DFT results

Q: What does PBE+D3(BJ) give for AlInSeTe [Pm, no. 6]?
A: The electron effective mass is 0.13 m0.

Q: What does PBEsol give for the (010) surface of CSi7 [Cm] (9.1 Å film)?
A: The mean nearest-neighbor separation is 2.100 Å, the separation of the film's two opposite outermost atomic planes is 8.278 Å and the shortest interatomic distance d_min is 1.800 Å.